First-principles data

ReMoS4, ultrathin sheet, uniaxially strained in-plane by +0.8%, normal to a shortest lattice vector; PBE+rVV10L; density of states within about 0.2 eV of the Fermi level: 0.489 states/eV per atom
cubic Cs2CdPbI6 (Fm-3m, cubic); DFT (LDA); bulk modulus: 25 GPa
monoclinic Co4NiSi10 (C2/m, monoclinic), ε_[010] = -3.6%, uniaxial; DFT-PBE; computed band gap: 0.00 eV
trigonal Al6N2As3Sb (P3m1, trigonal); PET-MAD-S 1.6 (machine-learned potential) (remark: without LO-TO splitting); highest zone-center phonon frequency: 726 cm⁻¹
Al2GaP2As (P3m1), +3% biaxial strain in the (10-10) plane, other dimensions held; PBE0@PBE; computed band gap: 2.46 eV
monoclinic ordered Mg0.5Zn0.5O (Cm, monoclinic); DFT-PBEsol; volume: 11.9 Å³ per atom
ZnSb2 (Pa-3); DFT-PBE; volume: 25.5 Å³ per atom
orthorhombic ordered Sn0.25Si0.75O2 (Cmmm, orthorhombic), biaxial ε_∥ = -1%, (001) plane; rigid-ion Morse (force field); volume: 9.1 Å³ per atom
hexagonal ScReC2 (P63/mmc, hexagonal); PET-OMat-S (machine-learned potential); volume: 10.9 Å³ per atom
tetragonal ordered Ta0.5Nb0.5C (P4/mmm, tetragonal); DFT-PBEsol; formation energy: -0.66 eV per atom
monoclinic SnGe3Se3Te (Pm, monoclinic); SCAN; computed band gap: 0.60 eV
cubic TiW (Pm-3m, cubic), biaxial ε_∥ = -0.5%, (001) plane; PET-OMAD-S (machine-learned potential); energy relative to the unstrained cell: 0.243 meV/atom; mean in-plane stress, positive in tension: -0.557 GPa
monoclinic SnPb4SSe4 (C2/m, monoclinic); optB88-vdW; formation energy: -0.63 eV per atom
trigonal Sn2TaSe3Te3 (P3m1, trigonal); PBE+D3(BJ); density of states within about 0.2 eV of the Fermi level: 0.556 states/eV per atom
orthorhombic Cs4SnTeS3 (Imm2, orthorhombic), Cm ordered phase, 33% dissimilar pairs; DFT (LDA); mean electron effective mass: 0.52 electron masses
omega-phase titanium, biaxial ε_∥ = +2%, (10-10) plane; MEAM (force field); lowest optical phonon at the zone centre (negative if imaginary): 90.67 cm⁻¹